Calculations on the (11-20) surface of K4BeP2 (R-3m) (8.3 Å film) with WC yield an IP of 2.6 eV. With DFT (LDA), we obtain for an Al2InP2Sb(11-20) slab (No. 156) (4.1 Å film) an IP of 5.7 eV. With DFT-PBEsol, we obtain for a GaInNa2Se4(100) slab (No. 82) (16.8 Å film) an IP of 5.7 eV. With GAM, we obtain for a Zn2Hg3Se2Te3(010) slab (No. 8) (8.7 Å film) an IP of 5.1 eV. Calculations on a TlRuF6(11-20) slab (No. 166) (3.8 Å film) with DFT (LDA) yield an IP of 7.4 eV. With HISS, we obtain for a CaSrNI(11-20) slab (No. 166) (7.7 Å film) an IP of 4.2 eV. With HSE06+D3, we obtain for a two-dimensional (2D) nanosheet of ZrHf4Se10 (No. 12) (1 layer) an IP of 6.1 eV. With HISS+SOC, we obtain for a GaInP2(11-20) slab (No. 166) (8.0 Å film) an IP of 5.6 eV. Calculations on neutral Se on the Sn site (Se_Sn) in a sheet of Sn2TeSe6 (27-atom cell) with DFT (LDA) yield an IP of 5.7 eV. With HLE17, we obtain for Te on the S site (Te_S) (site 1 of 3) in a sheet of Pt2S3Se (5.56% Te) (remark: doubtful) an IP of 7.3 eV. With DFT-PBEsol, we obtain for a ZnCd3S4(11-20) slab (No. 160) (4.0 Å film) an IP of 6.0 eV. Calculations on a double perovskite ScSr2SbO6(010) slab (No. 14) (11.4 Å film) with MS1 yield an IP of 6.0 eV.